{"compound": "LiH", "space_group": "R-3m", "system": "Pb substituting for Li, under -2.4% of biaxial strain in the (111) plane, 1 in 16", "method": "GGA-PBEsol", "computed max. energy gap near EF [eV]": 0.245, "computed energy gap between occupied and unoccupied states [eV]": 0.000}